Calculated properties

When B1 MgO with 6 substitutional Be on the Mg sublattice per 16-formula-unit supercell (lowest arrangement found, stress-free, space group P1, pseudocubic axes a ≤ b ≤ c) is calculated with PBEsol on r2SCAN+rVV10 geometries (remark: not checked against measurements; the rock-salt cell is probably only metastable; the rock-salt cell is far from its ideal form), the average a-axis dynamical effective charge of beryllium is 1.85 e, the ⟨Z*bb⟩ of Be is 1.83 e, the Born effective charge along c averaged over all Be ions is 1.76 e, the average a-axis dynamical effective charge of magnesium is 1.81 e, the ⟨Z*bb⟩ of Mg is 1.82 e and the Born effective charge along c averaged over all Mg ions is 2.07 e.
We ran PBEsol on r2SCAN+rVV10 geometries on B1 MgO with 2 substitutional Be on the Mg sublattice per 16-formula-unit supercell (one quasi-random cell, (111) film at -1% biaxial strain, space group P1, pseudocubic axes a ≤ b ≤ c) (remark: not checked against measurements) and found that its average a-axis dynamical effective charge of beryllium is 1.95 e, its ⟨Z*bb⟩ of Be is 1.96 e, its Born effective charge along c averaged over all Be ions is 2.01 e, its average a-axis dynamical effective charge of magnesium is 1.96 e, its ⟨Z*bb⟩ of Mg is 1.96 e and its Born effective charge along c averaged over all Mg ions is 1.96 e.
When rock-salt MgO with 4 Be for Mg in 16 formula units (one quasi-random cell, (001) film clamped to the lattice of VN, space group P1, pseudocubic axes a ≤ b) is calculated with PBEsol on r2SCAN+rVV10 geometries (remark: not checked against measurements), the average a-axis dynamical effective charge of beryllium is 1.89 e, the ⟨Z*bb⟩ of Be is 1.90 e, the Born effective charge along c averaged over all Be ions is 1.82 e, the average a-axis dynamical effective charge of magnesium is 1.96 e, the ⟨Z*bb⟩ of Mg is 1.96 e and the Born effective charge along c averaged over all Mg ions is 1.99 e.
When B1 MgO with 2 substitutional Be on the Mg sublattice per 16-formula-unit supercell (one quasi-random cell, (111) film clamped to the lattice of NbN, space group P1, pseudocubic axes a ≤ b ≤ c) is calculated with PBEsol on r2SCAN+rVV10 geometries (remark: not checked against measurements), the average a-axis dynamical effective charge of beryllium is 1.78 e, the ⟨Z*bb⟩ of Be is 1.79 e, the Born effective charge along c averaged over all Be ions is 1.82 e, the average a-axis dynamical effective charge of magnesium is 2.00 e, the ⟨Z*bb⟩ of Mg is 2.00 e and the Born effective charge along c averaged over all Mg ions is 2.00 e.